Computed values

With a mean-field microkinetic model on rev-vdW-DF2 (worse than guessing on published processes), we obtain for thermal ALD growth of tungsten on the W(110) surface from sequential pulses of W((CH3)3CN)2(N(CH3)2)2 and then HCHO (doses: 10 Pa for 2 s then 100 Pa for 10 s, with 5 s purges) (remark: this model missed its lab check; the model has no sink for the precursor's carbon, so any that stays limits growth; saturation is unsure, as dense layers rebuild the surface; no growth of W, with solid C favoured; that may be false, as this functional puts deposition too far uphill) a net W growth per cycle (100 °C) of 0.00 atoms/nm².